{"compound": "YCaNa3Te4", "space_group": "P-43m, no. 215", "method": "PET-OMat-S (machine-learned potential)", "longitudinal wave speed cL in a polycrystal [km/s]": 3.200, "aggregate shear-wave velocity VS [km/s]": 1.354, "Debye characteristic temperature from elastic data [K]": 134.5}